Computed values

compound, space group, functional, calculated E_gap [eV]
SnSrGe, P3m1, DFT-HSE06, 0.00
Ni3GeP, Cm, DFT-r2SCAN, 0.00
VO2F, P1, DFT-HSE06, 2.96
In3FrI8, P-3m1, r²SCAN+rVV10, 1.52